1. a-InGaZnO4 (low density, 5.24 g/cc), O atom (bonded to 2 In and 2 Zn; 3.53 Å from the defect) at an O vacancy holding one H (charge +1; as H on metal; the missing O was bonded to 1 In, 1 Ga and 1 Zn; nearest metals In at 2.1 Å, Zn at 2.4 Å, Ga at 3.3 Å, In at 3.5 Å and Zn at 3.7 Å): r²SCAN (remark: such values missed their lab check; a learned potential made the glass; includes a lasting rearrangement of the glass) ¹⁷O QCC (C_Q) -1.75 MHz, quadrupolar asymmetry parameter ηQ 0.56